DFT results

the bcc Nb(110)/cubic RhSi(110) interface was studied in r²SCAN+rVV10, where its work of separation equals 4.08 J/m², its shortest distance across equals 2.46 Å and its contact potential equals -0.45 eV.
the hexagonal Zr<sub>3</sub>Al<sub>3</sub>C<sub>5</sub>(0001)/rhombohedral MoS<sub>2</sub>(0001) interface was studied in r²SCAN+rVV10 (remark: this method failed a lab check: work of separation), where its work of separation equals 1.72 J/m².
the trigonal CaMg<sub>2</sub>As<sub>2</sub>(0001)/rhombohedral YOF(0001) interface was studied in r²SCAN+rVV10, where its work of separation equals 0.46 J/m², its shortest distance across equals 2.10 Å and its interface dipole equals 1.13 eV.
the cubic La<sub>2</sub>Hf<sub>2</sub>O<sub>7</sub>(110)/orthorhombic Sb<sub>2</sub>S<sub>3</sub>(100) interface was studied in r²SCAN+rVV10, where its work of separation equals 0.61 J/m², its shortest distance across equals 2.11 Å and its interface dipole equals -0.80 eV.
the cubic TaC(100)/cubic Lu<sub>2</sub>Ti<sub>2</sub>O<sub>7</sub>(100) interface was studied in r²SCAN+rVV10 (remark: this method failed a lab check: work of separation), where its work of separation equals 1.20 J/m².
the rock-salt HoAs(100)/α-Ge<sub>3</sub>N<sub>4</sub>(10-10) interface was studied in r²SCAN+rVV10 (remark: this method failed a lab check: work of separation), where its work of separation equals 1.55 J/m².
the cubic Cu<sub>3</sub>Au(111)/hexagonal ZrNi<sub>3</sub>(0001) interface was studied in r²SCAN+rVV10, where its work of separation equals 3.85 J/m², its shortest distance across equals 2.54 Å and its contact potential equals 0.31 eV.
Immm CsO(011) on R-3m MgCN2(01-12) was studied in r²SCAN+rVV10, where its work of separation equals 0.25 J/m², its shortest distance across equals 3.31 Å and its interface dipole equals -0.39 eV.